Computed values

Crystal & Symmetry & Theory & Result & observed \\
\hline
Na$_2$SnS$_3$ & C2/m & r2SCAN+rVV10 & mass density 3.46 g/cc; signed distance to the hull of all other phases (positive above) -56 meV/atom; cohesive energy E$_c$ 3.55 eV/atom & Na2SnS3 (α (low-temperature), monoclinic, C2/c): density = 3.43 g/cm³ (calculated from X-ray cell) \\
V6O13 & Fmmm & r²SCAN & mass density 3.97 g/cc; signed distance to the hull of all other phases (positive above) 11 meV/atom; cohesive energy E$_c$ 6.00 eV/atom; total DOS at the Fermi energy 0.28 per eV per atom & V6O13 (C2/m): density = 3.92 g/cm³ \\
WO$_2$ (tungsten dioxide) & R3m & r2SCAN+rVV10 & mass density 10.59 g/cc; signed distance to the hull of all other phases (positive above) 55 meV/atom; cohesive energy E$_c$ 6.79 eV/atom & WO2 (MoO2 type, monoclinic, P21/c): density = 10.82 g/cm³ (X-ray); WO2 (monoclinic, P21/c): cohesive energy = 6.6854 eV per atom (0 K) \\
ZnBe$_{26}$O$_{27}$ & F-43m & r²SCAN & mass density 3.21 g/cc; signed distance to the hull of all other phases (positive above) 30 meV/atom; cohesive energy E$_c$ 6.18 eV/atom & - \\
LaVO$_4$ (lanthanum vanadate) & P2$_1$/c & r²SCAN & mass density 5.05 g/cc; signed distance to the hull of all other phases (positive above) 10 meV/atom; cohesive energy E$_c$ 6.59 eV/atom & - \\
HgIn2Te4 & P-42c & r2SCAN+rVV10 & mass density 6.34 g/cc; signed distance to the hull of all other phases (positive above) -15 meV/atom; cohesive energy E$_c$ 2.67 eV/atom & HgIn2Te4 (defect chalcopyrite (uncertain), I-4): density = 6.3 g/cm³ \\
SrMgZnN$_2$ & C2/m & r²SCAN & mass density 4.45 g/cc; signed distance to the hull of all other phases (positive above) 149 meV/atom; cohesive energy E$_c$ 3.46 eV/atom & - \\
BaTa$_2$Nb$_5$O$_9$ & P4/mmm & PBEsol & mass density 8.57 g/cc; signed distance to the hull of all other phases (positive above) -11 meV/atom; total DOS at the Fermi energy 0.27 per eV per atom & - \\
defect pyrochlore thallium niobate & - & r²SCAN & mass density 7.55 g/cc; cohesive energy E$_c$ 5.73 eV/atom & - \\
AgAuGaAlTe$_4$ & I-4 & r²SCAN & mass density 6.23 g/cc; cohesive energy E$_c$ 3.04 eV/atom & - \\
ordered Ga$_{0.5}$Al$_{0.5}$Te & R3m & r2SCAN+rVV10 & mass density 4.75 g/cc; signed distance to the hull of all other phases (positive above) 2 meV/atom; cohesive energy E$_c$ 3.38 eV/atom & - \\
ordered Hg$_{0.25}$Zn$_{0.75}$CN$_2$ & I-42m & r²SCAN & mass density 4.12 g/cc; signed distance to the hull of all other phases (positive above) 134 meV/atom; cohesive energy E$_c$ 4.57 eV/atom & - \\
ordered ZnSnSb$_{1.5}$As$_{0.5}$ & C2 & r2SCAN+rVV10 & mass density 5.69 g/cc; signed distance to the hull of all other phases (positive above) 11 meV/atom; cohesive energy E$_c$ 2.81 eV/atom & - \\
Ti4VC4 & I4/m & r²SCAN & mass density 4.88 g/cc; signed distance to the hull of all other phases (positive above) 54 meV/atom; cohesive energy E$_c$ 6.85 eV/atom; total DOS at the Fermi energy 0.41 per eV per atom & - \\
WSb$_2$O$_6$ & Fmm2 & r²SCAN & mass density 6.81 g/cc; signed distance to the hull of all other phases (positive above) 17 meV/atom; cohesive energy E$_c$ 5.16 eV/atom & WSb2O6 (tungstibite, P21212): density = 6.9 g/cm³ (single crystal) \\
Co$_2$TiO$_6$ & P2$_1$/c & r²SCAN & mass density 5.27 g/cc; signed distance to the hull of all other phases (positive above) 68 meV/atom; cohesive energy E$_c$ 5.25 eV/atom; total DOS at the Fermi energy 0.16 per eV per atom & - \\
Tl$_2$Cd$_3$Te$_4$ & Pnma & r2SCAN+rVV10 & mass density 6.95 g/cc; signed distance to the hull of all other phases (positive above) 31 meV/atom; cohesive energy E$_c$ 2.51 eV/atom & - \\
Zr$_4$N$_3$Cl$_2$ & P-3m1 & r2SCAN+D4 & mass density 5.86 g/cc; total DOS at the Fermi energy 0.487 per eV per atom & - \\
Bi$_4$Ge$_3$Se$_6$S$_6$ & R3c & r²SCAN & mass density 5.81 g/cc; signed distance to the hull of all other phases (positive above) 65 meV/atom; cohesive energy E$_c$ 3.18 eV/atom & - \\
Mg3Hf2N4 & R-3m & PBEsol & mass density 7.28 g/cc; signed distance to the hull of all other phases (positive above) 49 meV/atom; total DOS at the Fermi energy 0.14 per eV per atom & - \\
smithite (AgAsS$_2$) & - & r2SCAN+rVV10 & mass density 4.92 g/cc; signed distance to the hull of all other phases (positive above) 14 meV/atom; cohesive energy E$_c$ 3.26 eV/atom & density = 4.88 g/cm³ (smithite) \\
Cr$_3$BeSiB$_4$ & Imm2 & PBEsol & mass density 5.31 g/cc; signed distance to the hull of all other phases (positive above) -17 meV/atom; total DOS at the Fermi energy 0.38 per eV per atom & - \\
Rh$_8$ZnSi$_3$ & Pm & r²SCAN & mass density 10.21 g/cc; signed distance to the hull of all other phases (positive above) 35 meV/atom; cohesive energy E$_c$ 5.53 eV/atom; total DOS at the Fermi energy 0.65 per eV per atom & - \\
LiHfZrRh$_2$CuSn$_2$ & R3m & r2SCAN+rVV10 & mass density 9.90 g/cc; signed distance to the hull of all other phases (positive above) 28 meV/atom; cohesive energy E$_c$ 5.31 eV/atom & - \\